Task: estimate the hybrid DFT (HSE06) result for wurtzite AlN with Zn on 12.5% of the cation sites and Si on 12.5% of the cation sites (stress-free, one quasi-random Al36Zn6Si6N48 cell).
Answer: static k value perpendicular to the c-axis at fixed strain 8.32 and static dielectric constant along c at fixed strain 9.63

Task: estimate the hybrid DFT (HSE06) result for Zn/Hf co-substituted wurtzite AlN with cation-site fractions of 4.17% Zn and 4.17% Hf (stress-free, Al$_{44}$Zn$_{2}$Hf$_{2}$N$_{48}$ SQS supercell, one configuration).
Answer: static k value perpendicular to the c-axis at fixed strain 8.07 and static dielectric constant along c at fixed strain 9.85

Q: What does DFT (r2SCAN) give for wurtzite GaN with La on 16.7% of the cation sites ((0001) film at -2% biaxial strain, one quasi-random Ga40La8N48 cell) (remark: not checked against measurements)?
A: The static k value perpendicular to the c-axis at fixed strain is 12.38 and the static dielectric constant along c at fixed strain is 14.32.

Task: estimate the DFT (r2SCAN) result for La-doped wurtzite AlN with La on 8.33% of cation sites ((0001) epitaxial film, -2% biaxial strain, alloy modeled by one Al$_{44}$La$_{4}$N$_{48}$ SQS) (remark: not checked against measurements).
Answer: static k value perpendicular to the c-axis at fixed strain 9.17 and static dielectric constant along c at fixed strain 11.05

Task: estimate the DFT (PBEsol) result for Ca/Si co-substituted wurtzite AlN with cation-site fractions of 16.7% Ca and 16.7% Si ((0001) epitaxial film, -3% biaxial strain, alloy modeled by one Al$_{32}$Ca$_{8}$Si$_{8}$N$_{48}$ SQS) (remark: not checked against measurements).
Answer: static k value perpendicular to the c-axis at fixed strain 9.28 and static dielectric constant along c at fixed strain 11.34

Task: estimate the hybrid DFT (HSE06) result for Y-doped wurtzite Al$_{0.83}$Sc$_{0.17}$N with Y on 16.7% of cation sites (stress-free, Al$_{32}$Sc$_{8}$Y$_{8}$N$_{48}$ SQS supercell, one configuration).
Answer: static k value perpendicular to the c-axis at fixed strain 9.80 and static dielectric constant along c at fixed strain 12.87

Task: estimate the DFT (PBEsol) result for Ca/Zr co-substituted wurtzite AlN with cation-site fractions of 16.7% Ca and 16.7% Zr ((0001) epitaxial film, +3% biaxial strain, alloy modeled by one Al$_{32}$Ca$_{8}$Zr$_{8}$N$_{48}$ SQS) (remark: not checked against measurements).
Answer: static k value perpendicular to the c-axis at fixed strain 11.41 and static dielectric constant along c at fixed strain 15.59

Q: What does r2SCAN+rVV10 give for Zn/Si co-substituted wurtzite AlN with cation-site fractions of 8.33% Zn and 8.33% Si ((0001) epitaxial film, -1% biaxial strain, alloy modeled by one Al$_{40}$Zn$_{4}$Si$_{4}$N$_{48}$ SQS) (remark: not checked against measurements)?
A: The static k value perpendicular to the c-axis at fixed strain is 7.96 and the static dielectric constant along c at fixed strain is 9.36.

Q: What does DFT (PBEsol) give for Zn/Ta co-substituted wurtzite GaN with cation-site fractions of 4.17% Zn and 2.08% Ta (stress-free, Ga$_{45}$Zn$_{2}$TaN$_{48}$ SQS supercell, one configuration) (remark: not checked against measurements)?
A: The static k value perpendicular to the c-axis at fixed strain is 10.46 and the static dielectric constant along c at fixed strain is 11.73.

Task: estimate the DFT-LDA result for wurtzite AlN with Mg on 4.17% of the cation sites and Ta on 2.08% of the cation sites (stress-free, one quasi-random Al45Mg2TaN48 cell).
Answer: static k value perpendicular to the c-axis at fixed strain 8.29 and static dielectric constant along c at fixed strain 10.04

Q: What does r2SCAN+rVV10 give for Gd-doped wurtzite Al$_{0.75}$Sc$_{0.25}$N with Gd on 8.33% of cation sites (stress-free, Al$_{32}$Sc$_{12}$Gd$_{4}$N$_{48}$ SQS supercell, one configuration)?
A: The static k value perpendicular to the c-axis at fixed strain is 9.83 and the static dielectric constant along c at fixed strain is 13.34.

Task: estimate the DFT (r2SCAN) result for Mg-doped wurtzite ZnO with Mg on 75% of cation sites (stress-free, Mg$_{36}$Zn$_{12}$O$_{48}$ SQS supercell, one configuration) (remark: not checked against measurements).
Answer: static k value perpendicular to the c-axis at fixed strain 5.98 and static dielectric constant along c at fixed strain 7.23

Task: estimate the DFT (r2SCAN) result for wurtzite Al0.75Sc0.25N with Ga on 16.7% of the cation sites ((0001) film at -2% biaxial strain, one quasi-random Al28Sc12Ga8N48 cell) (remark: not checked against measurements).
Answer: static k value perpendicular to the c-axis at fixed strain 9.13 and static dielectric constant along c at fixed strain 11.10

Task: estimate the DFT-LDA result for wurtzite GaN with Sb on 8.33% of the cation sites (stress-free, one quasi-random Ga44Sb4N48 cell) (remark: not checked against measurements).
Answer: static k value perpendicular to the c-axis at fixed strain 13.03 and static dielectric constant along c at fixed strain 14.52

Q: What does DFT (r2SCAN) give for Mg/Ti co-substituted wurtzite AlN with cation-site fractions of 12.5% Mg and 12.5% Ti (stress-free, Al$_{36}$Mg$_{6}$Ti$_{6}$N$_{48}$ SQS supercell, one configuration)?
A: The static k value perpendicular to the c-axis at fixed strain is 8.99 and the static dielectric constant along c at fixed strain is 11.42.

Q: What does DFT (r2SCAN) give for wurtzite ZnO with silicon substituted on 2.08% of cation sites and a compensating cation-vacancy concentration of 2.08% of cation sites (stress-free, Zn$_{46}$SiO$_{48}$ SQS supercell, one configuration) (remark: not checked against measurements)?
A: The static k value perpendicular to the c-axis at fixed strain is 9.03 and the static dielectric constant along c at fixed strain is 9.97.

Task: estimate the DFT-LDA result for Sc-doped wurtzite AlN with Sc on 41.7% of cation sites ((0001) epitaxial film, -2% biaxial strain, alloy modeled by one Al$_{28}$Sc$_{20}$N$_{48}$ SQS) (remark: not checked against measurements).
Answer: static k value perpendicular to the c-axis at fixed strain 10.01 and static dielectric constant along c at fixed strain 13.27

Q: What does r2SCAN+rVV10 give for wurtzite AlN with B on 4.17% of the cation sites ((0001) film at -1% biaxial strain, one quasi-random Al46B2N48 cell) (remark: not checked against measurements)?
A: The static k value perpendicular to the c-axis at fixed strain is 7.80 and the static dielectric constant along c at fixed strain is 9.17.

Task: estimate the DFT (r2SCAN) result for Gd-doped wurtzite GaN with Gd on 16.7% of cation sites ((0001) epitaxial film, 0% biaxial strain, alloy modeled by one Ga$_{40}$Gd$_{8}$N$_{48}$ SQS) (remark: not checked against measurements).
Answer: static k value perpendicular to the c-axis at fixed strain 10.92 and static dielectric constant along c at fixed strain 12.74

Task: estimate the DFT-LDA result for Zn/Hf co-substituted wurtzite AlN with cation-site fractions of 16.7% Zn and 16.7% Hf ((0001) epitaxial film, -1% biaxial strain, alloy modeled by one Al$_{32}$Zn$_{8}$Hf$_{8}$N$_{48}$ SQS) (remark: not checked against measurements).
Answer: static k value perpendicular to the c-axis at fixed strain 9.78 and static dielectric constant along c at fixed strain 13.08

Q: What does DFT (PBEsol) give for wurtzite AlN with Mg on 8.33% of the cation sites and V on 4.17% of the cation sites (stress-free, one quasi-random Al42Mg4V2N48 cell)?
A: The static k value perpendicular to the c-axis at fixed strain is 9.04 and the static dielectric constant along c at fixed strain is 10.89.

Q: What does hybrid DFT (HSE06) give for wurtzite ZnO with S on 2.08% of the anion sites (stress-free, Zn48O47S cell) (remark: not checked against measurements)?
A: The static k value perpendicular to the c-axis at fixed strain is 8.21 and the static dielectric constant along c at fixed strain is 9.15.

Task: estimate the DFT (r2SCAN) result for wurtzite AlN with B on 16.7% of the cation sites, with the dopants confined to every second basal plane (stress-free, Al40B8N48 cell).
Answer: static k value perpendicular to the c-axis at fixed strain 9.02 and static dielectric constant along c at fixed strain 9.56

Q: What does DFT (r2SCAN) give for Zn/Zr co-substituted wurtzite AlN with cation-site fractions of 12.5% Zn and 12.5% Zr (stress-free, Al$_{36}$Zn$_{6}$Zr$_{6}$N$_{48}$ SQS supercell, one configuration)?
A: The static k value perpendicular to the c-axis at fixed strain is 9.48 and the static dielectric constant along c at fixed strain is 14.00.